Q: What does PBEsol give for Ti₈C₂N₃ (C2/m) (+1.5% equibiaxial strain in (001), other strain components zero)?
A: The DOS within ~0.4 eV of EF is 0.520 states/eV per atom, the energy difference ΔE with respect to the unstrained lattice is 7.443 meV/atom and the half-trace of the in-plane stress tensor (compression negative) is 6.702 GPa.

Q: What does PET-MAD-S 1.6 (machine-learned potential) give for Nb11W (Immm)?
A: The E_f is -0.01 eV per atom.

Q: What does HSE06 give for Be₂Mg₅S₄Se₃ (R3m)?
A: The calculated lowest direct bandgap is 3.711 eV.

Q: What does HSE06 give for HgMg2ZnTe4 (Pmm2)?
A: The calculated lowest direct bandgap is 1.798 eV.

Task: estimate the PET-OMat-S (machine-learned potential) result for Ba₆Mn₂N₆O (R3̄).
Answer: C44 23.03 GPa, Poisson's ratio (Hill) 0.272, longitudinal wave velocity of the polycrystalline aggregate 3.985 km/s, polycrystalline transverse sound velocity 2.231 km/s and θD^el 265.4 K

Q: What does r²SCAN give for Ta₃C (Cmcm) (in the V₃C lattice)?
A: The DOS within ~0.2 eV of EF is 0.369 states/eV per atom.

Q: What does r²SCAN give for Ir₄Cu (I4/m)?
A: The length of lattice vector a is 6.020 Å, the lattice parameter c is 3.819 Å, the crystallographic density Dx is 19.98 g/cm3 and the average nearest-neighbor distance ⟨dNN⟩ is 2.669 Å.

Q: What does N12-SX give for Cu₄Hg₂SiGeS₄Se₄ (P1) (at 8 GPa)?
A: The calculated energy band gap is 1.29 eV.